According to PBEsol on r2SCAN geometries, the point defect Au_Hf in hafnium(IV) carbide (space group Fm-3m) (remark: not checked against measurements) has an Au impurity formation energy, referenced to bulk Au and bulk Hf of 7.12 eV.
At the optB88-vdW//rev-vdW-DF2 level, CH3OH(ad) → CH2OH(ad) + H(ad) on EtCp/Ir(211) (EtCp precoverage 1.6 × 10¹⁴ cm⁻²) (1.82 nm² cell) (remark: the same calculation in rev-vdW-DF2 missed its lab check on clean surfaces' barriers; the barrier may be too high, as the path starts above the reactants' lowest state; any barrier to entering the layer is left out) shows an apparent activation barrier, referenced to the gas-phase reactant of -0.24 eV.
At the r²SCAN level, Nb_i in amorphous W50Si20N30 (relaxed from the largest voids, mean over sites) (remark: not checked against measurements; a learned potential made the glass; an estimate, as the glass settled further at some sites) shows a heat of solution relative to bulk Nb of -0.60 eV.
At the r2SCAN ΔSCF on r2SCAN+rVV10 geometries level, a C atom (in C8H24N4O3Ta; bonded to 2 H, N and O) of the adsorbed product of the step O-Ta(NMe2)4* + O3 → O-Ta(NMe2)3(NMeCH2-OOOH)* (earlier: Ta(NMe2)5 binds at O-H and loses NMe2 as HNMe2) on silanol-terminated SiO2 (α-cristobalite, (101) face) with 4.9 single ≡Si–OH sites per nm² (coverage 0.61 per nm²) (remark: its lab check passed, but had no case like this; the product may have lower forms) shows a C 1s core-level binding energy (CLBE, from the surface's pre-adsorption vacuum level, aligned to one measured peak) of 292.25 eV.
According to r2SCAN on PBEsol geometries, randomly located oxygen interstitial defects (O_i) in titanium disilicide (space group Cmcm) (3.0 per 100 lattice sites) (remark: the interstitials may not be on their most stable site) has an energy difference per interstitial atom for the alternative start on the site located by a subsequent DFT search of -0.19 eV.
At the r²SCAN level, the point defect Au_i in 4H-carborundum (4H polytype, charge -1, on the Si site with 4 C at 1.88 to 1.89 Å) (remark: such values missed their lab check; the frozen core may make Si's shifts 10 to 20% too large) shows a Si 2p BE(defective) − BE(pristine), initial state only, 2-atom mean for the lower-valued of 2 kinds of site at 3.7 Å from the defect centre of -0.59 eV and an initial-state chemical shift of the silicon 2p binding energy, referenced to the perfect lattice, for the atom with the higher value of 2 distinct kinds lying 3.7 Å from the centre of the defect of -0.53 eV.
According to PBEsol on HSE06 geometries, Li_Ga–F_O in monoclinic gallium sesquioxide (charge +2, spin 3/2, on the Ga site with 4 O at a mean 1.84 Å and the O site with 4 Ga at a mean 2.01 Å, about Cs symmetry, nucleus: Ga with 4 O at 1.82 to 1.89 Å, 3.55 Å from the atom with the most spin, mean of 2 alike) (remark: the ground state is unsure) has a ⁶⁹Ga nuclear quadrupole coupling eQV_zz/h of 19.7 MHz and an atomic spin population (Voronoi partitioning) of -0.004 electrons.
At the harmonic transition-state theory on optB88-vdW//rev-vdW-DF2 level, the surface reaction RuCl4(ads) + B(ads) → RuCl3(ads) + BCl(ads) on Ru(0001) bearing 23.6 preadsorbed B per nm² (1.02 nm² cell) (remark: the same calculation in rev-vdW-DF2 missed its lab check on clean surfaces' barriers; the surface itself rearranges; a bond is so stretched that an adsorbate may be little more than its pieces; an adsorbed state may be short-lived; the layer has a lower arrangement that the search missed; the barrier may be far too high, as the path may not begin at the reactant's lowest pose; the search may have missed a lower arrangement of the layer; the barrier may be far too high, as the top wasn't joined to the reactant; the barrier may be too low, as DFT didn't follow the whole path; no saddle, as the path falls straight to the products; may be too fast, as any rise to the separated fragments isn't counted) shows a log10 of the forward rate coefficient in s⁻¹ per surface site at 200 °C, for unit coverages of the reactants of 6.5, a log10 of the forward rate coefficient in s⁻¹ per surface site at 300 °C, for unit coverages of the reactants of 7.7 and a log10 of the forward rate coefficient in s⁻¹ per surface site at 400 °C, for unit coverages of the reactants of 8.5.
At the r2SCAN+rVV10 level, a gain peak (mostly the Si-H stretch of SiH bonded to three Mo) in the infrared difference spectrum (after less before, reacting groups only, field normal to the surface, 20 cm-1 line width) of the step Si2H6 → SiH3* + SiH3* on bare molybdenum (110) substrate (1.1 nm² cell) (remark: such values missed their lab check in r2SCAN+rVV10; the product may have lower forms) shows a vibrational frequency in the harmonic approximation of 2194 cm⁻¹.
According to HSE06 on r2SCAN geometries, an O atom (bonded to 2 Ga and 1 Zn; 2.90 Å from the defect) at an O vacancy (charge 0; the missing O was bonded to 1 In, 1 Ga and 1 Zn; nearest metals Ga at 1.6 Å, Zn at 1.8 Å, In at 2.5 Å, Zn at 3.2 Å and Ga at 3.3 Å) in amorphous 1:2:1 indium-gallium-zinc oxide (remark: such values missed their lab check; a learned potential made the glass; the sign means little, as η is near 1) has a nuclear quadrupole coupling constant C_Q of ¹⁷O of -4.97 MHz.
At the r²SCAN level, an O atom (neighbours Ga at 1.92 Å (which has 5 O), Ga at 1.94 Å (3 O), Zn at 2.02 Å (4 O), Zn at 2.08 Å (5 O); 2.94 Å from the defect) at an O vacancy holding two H (charge 0; as two H on metals; the missing O was bonded to 2 Ga and 2 Zn; nearest metals Ga at 2.2 Å, Ga at 2.4 Å, Zn at 2.5 Å, Zn at 2.6 Å and Ga at 3.6 Å) in a-Ga-Zn-O (cation ratio Ga:Zn = 2:1) (remark: not checked against measurements; a learned potential made the glass; with the core hole its sign may differ) shows an initial-state contribution to the O 1s binding energy shift from the average over O atoms in the defect-free film of 0.06 eV and an initial-state contribution to the O 1s binding energy shift, referenced to the same atom with no defect present of 1.17 eV.
According to r²SCAN, an O atom (bonded to 1 In and 2 Ga; 2.95 Å from the defect) at an O vacancy (charge 0; the missing O was bonded to 1 In and 3 Zn; nearest metals In at 1.4 Å, Zn at 1.9 Å, Zn at 2.0 Å, Zn at 2.2 Å and Zn at 3.2 Å) in amorphous In-Ga-Zn oxide (In:Ga:Zn = 2:1:3) (remark: such values missed their lab check; a learned potential made the glass) has a nuclear quadrupole coupling constant C_Q of ¹⁷O of 4.37 MHz and an EFG asymmetry parameter η of 0.40.